Calculated properties

| Compound | Symmetry | Theory | Remark | Total energy with respect to the C2/m structure [meV per atom] |
|---|---|---|---|---|
| BiSe2 | P63/mmc | PET-MAD-S 1.6 (machine-learned potential) | doubtful: it includes the strain energy of another functional's geometry | 269.1 |
| post-perovskite gallium sesquioxide | - | PBE | doubtful: it includes the strain energy of another functional's geometry | 216.2 |
| InSn | P63/mmc | PBEsol | doubtful | 83.99 |
| rutile-type zirconium(IV) oxide | - | LDA | doubtful: it includes the strain energy of another functional's geometry | -36.66 |
| Gd2O3 (gadolinium sesquioxide) | P-4m2, #115 | rigid-ion Morse (force field) | - | 312.9 |
| PdNi | R-3m | LDA | doubtful: it includes the strain energy of another functional's geometry | 38.92 |
| Ta2O5 (ditantalum pentoxide) | Pmmn, #59 | MACE-MPA-0+D3(BJ) (machine-learned potential) | - | -25.54 |
| BC8 elemental silicon | - | PBEsol | doubtful: it includes the strain energy of another functional's geometry | 51.13 |